DFT results

We ran r²SCAN+rVV10 on cubic AgBiBr$_6$Cs$_2$ and found that its density-of-states mass of the electrons is 0.75 mₑ, its electron mass in the lightest direction is 0.30 mₑ, its electron mass in the heaviest direction is 0.30 mₑ, its electrons' distance to the next band at their edge is 2.31 eV, its density-of-states mass of the holes is 1.09 mₑ and its hole mass in the lightest direction is 0.41 mₑ.